{"formula": "Mg2YNi2", "sg": "I4/mmm", "xc": "HISS", "remark": "without LO-TO splitting", "highest optical phonon frequency at Γ [1/cm]": 346}
{"formula": "Pb3CdSn2S6", "sg": "Amm2", "xc": "MACE-MPA-0 (machine-learned potential)", "remark": "without LO-TO splitting", "highest optical phonon frequency at Γ [1/cm]": 239}
{"formula": "Fr2Ga2Bi2O", "sg": "C2/m", "xc": "PET-MAD-S 1.6 (machine-learned potential)", "remark": "without LO-TO splitting", "highest optical phonon frequency at Γ [1/cm]": 597}
{"formula": "MgTa2S6", "sg": "C2/m", "xc": "DFT (PBEsol)", "remark": "without LO-TO splitting", "highest optical phonon frequency at Γ [1/cm]": 482}
{"formula": "CsRb2Au3Sb2", "sg": "R-3m", "case": "fixed CsRb2Au3As2 cell", "xc": "DFT (PBEsol)", "remark": "without LO-TO splitting", "highest optical phonon frequency at Γ [1/cm]": 204}
{"formula": "Mn5Co", "sg": "P-62m", "xc": "MEAM (force field)", "remark": "without LO-TO splitting", "highest optical phonon frequency at Γ [1/cm]": 240}
{"formula": "La6InAgZn4", "sg": "I4/mmm", "case": "uniaxially strained by +1.2% along [001]", "xc": "DFT (PBEsol)", "remark": "without LO-TO splitting", "highest optical phonon frequency at Γ [1/cm]": 137}
{"formula": "Pb6SSe5", "sg": "C2/m", "case": "+1% (100) biaxial strain, out-of-plane dimension fixed", "xc": "PET-OMat-S (machine-learned potential)", "remark": "without LO-TO splitting", "highest optical phonon frequency at Γ [1/cm]": 154}
{"formula": "Mg2HgZnS4", "sg": "R3m", "xc": "DFT (PBEsol)", "remark": "without LO-TO splitting", "highest optical phonon frequency at Γ [1/cm]": 391}
{"formula": "InGa2Sb3", "sg": "Pmm2", "xc": "DFT (PBEsol)", "remark": "without LO-TO splitting", "highest optical phonon frequency at Γ [1/cm]": 213}
{"formula": "RbPBr6", "sg": "C2/m", "xc": "DFT (r2SCAN)", "remark": "without LO-TO splitting", "highest optical phonon frequency at Γ [1/cm]": 351}
{"formula": "ordered Ba0.5Sr0.25Ca0.25O", "sg": "P2/m", "xc": "DFT (PBEsol)", "remark": "without LO-TO splitting", "highest optical phonon frequency at Γ [1/cm]": 429}
{"formula": "ScHfIrPd", "sg": "F-43m", "xc": "hybrid DFT (HSE06)", "remark": "without LO-TO splitting", "highest optical phonon frequency at Γ [1/cm]": 237}
{"formula": "Sc2Pb", "sg": "P6_3/mmc", "xc": "DFT (PBEsol)", "remark": "without LO-TO splitting", "highest optical phonon frequency at Γ [1/cm]": 219}
{"formula": "Cd2HgSe3", "sg": "Cc", "case": "biaxially strained by +0.75% in the (001) plane", "xc": "DFT (r2SCAN)", "remark": "without LO-TO splitting", "highest optical phonon frequency at Γ [1/cm]": 184}
{"formula": "ordered SrNiRuSi1.5Ge0.5", "sg": "C2", "case": "+1.5% (001) biaxial strain, out-of-plane dimension fixed", "xc": "DFT (PBEsol)", "remark": "without LO-TO splitting", "highest optical phonon frequency at Γ [1/cm]": 402}